First-principles data

With DFT-PBEsol, we obtain for the neutral Rh(Fe) defect in Fe2RhPd (space group P4/mmm, No. 123) (periodic cell with 32 atoms) a density of states within about 0.4 eV of the Fermi level of 0.920 states/eV per atom, a spin polarisation near the Fermi level of -0.38 %, a net spin moment of the cell of 2.505 μB and a largest spin moment on one atom of 2.939 μB. Calculations on CoPt8 (space group I4/mmm) with DFT-PBEsol yield an energy of formation of -0.03 eV per atom. With TPSS, we obtain for the In(Ir) defect in A15 Cr3Ir (substitution level 1/8) a density of states within about 0.4 eV of the Fermi level of 1.277 states/eV per atom. With WC, we obtain for the (010) surface of Be2Zn3SSe4 (space group Cm) (5.7 Å film) (remark: doubtful: it includes the strain energy of another functional's geometry) a surface energy of 0.60 J/m².